With DFT-HSE06, we obtain for interstitial H in amorphous In-Zn oxide (In:Zn = 2:1) (Fermi level at the conduction band minimum, against ½H2) (remark: a learned potential made the glass; the activation energy is too high, to judge by measurements) a standard deviation among samples of the sum E_f(most stable site) + long-range E_m, charge +1 of 0.10 eV.